Formula & Space group & Functional & Remark & ΔEf [eV/atom] \\
\hline
V₅La₃SiO₁₄ & P1 & PBE+U & - & -3.06 \\
AgPtTa₃W₃ & Pmmm & PBEsol & - & 0.05 \\
ZnMgO₂ & P3m1 & vdW-DF-cx & - & -2.21 \\
NaCsF₂ & R3̄m & PBEsol & - & -2.57 \\
Cd2BeS2Se & P3m1 & PBE & - & -0.57 \\
MoSTe & R3m & r2SCAN+rVV10 & doubtful: it includes the strain energy of another functional's geometry & -0.61 \\
CuMgPCl & I4̄m2 & PET-MAD-S 1.6 (machine-learned potential) & - & -0.59 \\
AlGaN₂ & Pmn2₁ & LDA & - & -1.44 \\
Hf₂SrBaO₆ & Imm2 & MACE-MPA-0 (machine-learned potential) & - & -3.53 \\
scandium niobate (ScNbO₄) & P4̄m2 & SCAN & doubtful: it includes the strain energy of another functional's geometry & -3.20 \\
gamma-TaNO & - & SevenNet-l3i5 (machine-learned potential) & - & -1.92 \\
NiPd₃Si₈ & Cmmm & PW91 & - & -0.17 \\
AgCuN & P-6m2 & revPBE+D3(BJ)+SOC & - & 0.71 \\
WNbSiGe & Pmm2 & PET-OMAD-S (machine-learned potential) & - & -0.20 \\
CrHf₂CN₂ & I4/mmm & MACE-MPA-0 (machine-learned potential) & not the ground state & -1.20 \\
B3Al3N5P & P3m1 & PET-MAD-S 1.6 (machine-learned potential) & - & -0.82 \\